Calculated properties

TiRuV2O6 (space group R3) by DFT-PBE (remark: doubtful: the cell and its end members may not have kept one structure) → mixing energy relative to TiVO3 and RuVO3 in the R3c structure -0.269 meV/atom